Computed values

1. 4H-SnS2 [P63mc, hexagonal], tellurium on the sulfur site (site 2 of 2), on 1 of 16 sublattice sites: PBEsol+D3(BJ) (remark: doubtful: it includes the strain energy of another functional's geometry) ΔE_sub 1.13 eV
2. Na2CN2 [C2/m, monoclinic]: PBEsol V/N 12.9 Å³ per atom
3. FrRbMnF6 [F-43m], (110) surface, 6.3 Å film: HSE06 surface energy per unit area 0.11 J m⁻²
4. CaNi2In2 [C2/m, monoclinic]: PET-OMat-S (machine-learned potential) V/N 20.5 Å³ per atom
5. ordered In0.125Ga0.25Al0.625P [Pm, monoclinic], neutral phosphorus vacancy (site 6 of 8), 32-site supercell, all Δμ = 0 relative to the elemental phases: r2SCAN energy of formation 4.68 eV
6. Ni2Sn3, (0001) film, about 11 Å thick: HSE06 computed band gap 0.00 eV
7. CsBr [P63/mmc], (11-20) surface, 12.4 Å film: r2SCAN surface energy per unit area 0.18 J m⁻²
8. SrPdP [P63/mmc, hexagonal], (11-20) surface, 10.2 Å thick film: TM D(E) averaged from about 0.2 eV below to about 0.2 eV above E_F 0.714 states/eV per atom
9. MoNCl3 [P-1, triclinic], nanosheet, 2 layers thick: r2SCAN+rVV10 computed band gap 1.93 eV
10. BaSrZnP2 [Cmc21, orthorhombic], (010) surface, 8.3 Å thick film: BLYP (remark: doubtful: it includes the strain energy of another functional's geometry) surface energy per unit area 0.60 J m⁻²
11. La3RhAu [Cmcm, orthorhombic]: PET-MAD-S 1.6 (machine-learned potential) incompressibility 46 GPa
12. B4PAs2Sb [R3m], Ge substituting for B (next to 4 As), 1 in 16: MACE-MPA-0 (machine-learned potential) ΔE_sub 1.04 eV
13. tetragonal perovskite SrHfO3, rhenium on the strontium site, on 1 of 6 sublattice sites: PBEsol net magnetic moment of the simulation cell (spin only) 5 μ_B, largest atomic spin magnetic moment 3.037 μ_B
14. TiCoAgAl [P4mm, tetragonal], (110) surface, 8.0 Å thick film: SOGGA (remark: doubtful: it includes the strain energy of another functional's geometry) surface energy per unit area 1.77 J m⁻²
15. SrCuSF [P4/nmm], (100) surface, 9.7 Å film: SG4 EA 2.15 eV
16. Nb6Ni7 mu phase: r2SCAN lattice constant a 4.846 Å, c lattice constant 26.22 Å, density ρ 9.045 g/cm3, nearest-neighbor distance averaged over all atoms 2.527 Å, shortest nearest-neighbor distance 2.415 Å
17. SnBiSe3 [P21/m]: PBEsol lowest q = 0 optical phonon frequency ν_opt (minus sign if imaginary) 34.53 cm-1
18. Mg2CdHgTe4 [I-4]: r2SCAN lattice constant a 6.505 Å, c lattice constant 13.06 Å
19. Ba4Ir2O9 [P-3m1, trigonal], bromine on the oxygen site (5-fold site), on 1 of 18 sublattice sites: HSE06 (remark: doubtful: it includes the strain energy of another functional's geometry) ΔE_sub 0.37 eV
20. Pd3CuGa2 [Ibam, orthorhombic], (010) surface, 19.7 Å thick film: HSE12s E_vac − E_F 4.71 eV
21. Ni3AgSn2Sb [Cm, monoclinic]: MACE-MPA-0 (machine-learned potential) E_form -0.11 eV atom⁻¹
22. C54 TiSi2 [Fddd, orthorhombic], vanadium on the silicon site, on 1 of 24 sublattice sites: PBEsol D(E) averaged from about 0.4 eV below to about 0.4 eV above E_F 0.447 states/eV per atom
23. Ta3Mo [P4/nmm, tetragonal]: r2SCAN lattice constant a 3.241 Å, c lattice constant 13.18 Å
24. Cu3Al [Pmmn, orthorhombic], gold on the aluminum site, on 1 of 8 sublattice sites: HSE06 ΔE_sub 0.66 eV